Within RPBE, CoAl(110) / cubic 3C-SiC(111) (Si-terminated) coincidence interface containing interstitial H (1 solute per 0.90 nm², 8:11 surface unit cell match, twist angle 12.4°, SiC strain 3.1% and -3.3%) (remark: not checked against measurements; an idealized interface, with no sites tried inside the SiC; the host has moments that may be an artifact; the interface was relaxed in a higher electronic state) is found to have a segregation energy from an interstitial site in bulk CoAl (negative if bound) (most stable site) of -0.92 eV.